According to r2SCAN, Mo3LaB3 [Pm-3n] has a formation energy of 0.15 eV/atom.

According to r2SCAN+rVV10, La8Ca3N9H2 [C2/m] has a formation energy of -1.38 eV/atom.